Compound, Symmetry, System, Functional, Solution energy of Mg on the Hf site [eV], E_sol(Mg_Hf) at the solubility limit [eV], Relaxation volume of Mg on the Hf site [Å3]
C2HfTa, "R-3m, No. 166", Mg as a dilute alloying solute, DFT (r2SCAN), 0.39, 0.39, -1.3